At the r²SCAN level, ZnGaSn [I4mm] shows a mean Bader atomic volume of zinc of 16.6 Å³, a mean Bader atomic volume of gallium of 19.2 Å³ and a mean Bader atomic volume of tin of 24.7 Å³.
At the r²SCAN level, LaPt2Sn [P63/mmc] shows a mean Bader atomic volume of lanthanum of 20.6 Å³, a mean Bader atomic volume of platinum of 23.9 Å³ and a mean Bader atomic volume of tin of 20.4 Å³.